Simulation summary

The point defect O<sub>F</sub> (2-fold site) in AgBF<sub>5</sub> (P4/n, tetragonal) (2.5% O substitution) was studied in r2SCAN, where its lattice parameter a equals 6.628 Å, its unit cell dimension c equals 4.012 Å, its mean dopant–neighbour distance over the 2 closest atoms equals 1.917 Å and its volumetric strain based on volume per atom equals -0.368 %.
Within r²SCAN-L, the neutral point defect Vac<sub>Mo</sub> (site 2 of 3) in CoMo<sub>5</sub>Nb<sub>6</sub> (C2/m, monoclinic) (24-site supercell) is found to have a D(E) averaged from about 0.4 eV below to about 0.4 eV above E<sub>F</sub> of 0.778 states/eV per atom.
The (100) surface plane of AuOY (P4/nmm, tetragonal) (9.5-Å-thick slab) was studied in HISS+SOC, where its ionization potential equals 3.8 eV.
Ba<sub>2</sub>O<sub>6</sub>TiZr (Fm-3m, cubic) was studied in LAK, where its volume equals 14 Å³/atom.
PPd<sub>3</sub>Sr (C2/m, monoclinic) was studied in PBEsol, where its D(E) averaged from about 0.4 eV below to about 0.4 eV above E<sub>F</sub> equals 0.407 states/eV per atom.
The neutral point defect Cu<sub>i</sub> in BeCdS<sub>4</sub>Zn<sub>2</sub> (R3m, rhombohedral) (32-site supercell) was studied in revM06 (remark: doubtful), where its total spin moment per cell equals 0.250 Bohr magnetons and its largest local spin magnetic moment μ<sub>spin</sub> equals 0.034 Bohr magnetons.
The point defect Mn<sub>Pt</sub> (next to 8 Al, 2 Cu and 1 Pt) in Al<sub>6</sub>CuNiPt<sub>2</sub> (Cm, monoclinic) (on 1 of 6 sublattice sites) was studied in MS-PBEl, where its D(E) averaged from about 0.4 eV below to about 0.4 eV above E<sub>F</sub> equals 0.292 states/eV per atom.
Within mBEEF, Ag<sub>5</sub>Ti (P4/mmm, tetragonal) is found to have a volume of 17 Å³/atom.
Within PBEsol, the neutral point defect Al<sub>Ta</sub> in AlB<sub>8</sub>Mg<sub>2</sub>Ta (P6/mmm, hexagonal) (48-site supercell) is found to have a D(E) averaged from about 0.4 eV below to about 0.4 eV above E<sub>F</sub> of 0.131 states/eV per atom.
Within r2SCAN, the (001) surface plane of LiN<sub>2</sub>U (I4<sub>1</sub>/amd, tetragonal) (16.5-Å-thick slab) is found to have an electron affinity of 1.8 eV.
Within WC, the (100) surface plane of AlNaSi (P4/nmm, tetragonal) (12.3-Å-thick slab) is found to have a D(E) averaged from about 0.2 eV below to about 0.2 eV above E<sub>F</sub> of 0.110 states/eV per atom.
Within HSE06, the (100) surface plane of Ba<sub>2</sub>S<sub>2</sub>Se<sub>2</sub>Ta (I4/mmm, tetragonal) (9.5-Å-thick slab) (remark: doubtful: it includes the strain energy of another functional's geometry) is found to have a γ<sub>surf</sub> of 0.5 J/m².
O<sub>4</sub>PSc (Cmcm, orthorhombic) was studied in PBEsol, where its isotropic shear modulus μ (Hill approximation) equals 61.24 GPa, its Young's modulus (Voigt–Reuss–Hill average) equals 151.9 GPa, its Poisson's ratio (Voigt–Reuss–Hill average) equals 0.240, its longitudinal acoustic velocity (polycrystalline average) equals 7.376 km s⁻¹, its isotropic aggregate V<sub>S</sub> equals 4.315 km s⁻¹ and its Θ<sub>D</sub> (elastic) equals 626.2 K.
The (110) surface of Hf2NbGa (P4/mmm) (9.7 Å film) was studied in PBEsol, where its WF equals 4.4 eV.
Within SevenNet-l3i5 (machine-learned potential), the neutral point defect Vac<sub>Au</sub> in AuNi<sub>2</sub>Sn<sub>2</sub> (P3m1, trigonal) (30 atoms per supercell, pure elements as reference) is found to have an E<sub>form</sub> of 0.4 eV.
The neutral point defect Vac<sub>Ge</sub> in AgAlGeS<sub>4</sub> (I-4, tetragonal) (35 atoms per supercell, pure elements as reference) was studied in PBEsol, where its E<sub>form</sub> equals 2.9 eV.
The (001) surface of Ba3Sr (Cmcm) (13.7 Å film) was studied in vdW-DF-cx (remark: doubtful: it includes the strain energy of another functional's geometry), where its γ<sub>surf</sub> equals 0.6 J/m².
Within r²SCAN+rVV10, Pt<sub>14</sub>VZn (P4/mmm, tetragonal) is found to have a D(E) averaged from about 0.4 eV below to about 0.4 eV above E<sub>F</sub> of 1.025 states/eV per atom.
The point defect Au<sub>Mo</sub> in α-MoO<sub>3</sub> (12.5% Au substitution) was studied in r²SCAN+rVV10, where its lattice parameter a equals 13.72 Å, its unit cell dimension b equals 3.738 Å, its unit cell dimension c equals 3.832 Å, its mean dopant–neighbour distance over the 4 closest atoms equals 1.953 Å and its volumetric strain based on volume per atom equals -0.661 %.
Within PET-OMat-S (machine-learned potential), the neutral point defect S<sub>i</sub> in ordered Mg<sub>0.375</sub>Zn<sub>0.625</sub>S (P3m1, trigonal) (48 atoms per supercell, pure elements as reference) is found to have an E<sub>form</sub> of 1.6 eV.
Within r2SCAN, In substituting for Au in Y2Rh3Au (R-3m) (1 in 4) is found to have an energy of substitution of 0.0 eV.
Within HSE06, CsRbLi2Mo2O8 (P3) (remark: doubtful) is found to have a hole eff. mass (directional harmonic avg.) of 5.340 mₑ.
A neutral Bi-on-P antisite in Ba4PBiO (I4mm) (35-atom cell, from the pure elements) was studied in PBEsol, where its E<sub>form</sub> equals 0.0 eV.
Within SevenNet-l3i5 (machine-learned potential), the (001) surface plane of Cu<sub>4</sub>Hf<sub>2</sub>Ni<sub>3</sub> (C2/m, monoclinic) (6.0-Å-thick slab) is found to have a γ<sub>surf</sub> of 1.5 J/m².